DFT results

## R8 Si
DFT-LDA results
ΔE vs. the cubic diamond phase: 119.5 meV atom⁻¹

## hcp Sn (space group P63/mmc)
SevenNet-0 (machine-learned potential) results
ΔE vs. the cubic diamond phase: 21.53 meV atom⁻¹

## tetragonal Ge (space group I4/mmm, #139), starting from the I4/mmm structure
DFT (PBE) results
remark: doubtful: it includes the strain energy of another functional's geometry
ΔE vs. the cubic diamond phase: 300.6 meV atom⁻¹

## 4H-C
PBE+D4 results
remark: doubtful: it includes the strain energy of another functional's geometry
ΔE vs. the cubic diamond phase: 10.38 meV atom⁻¹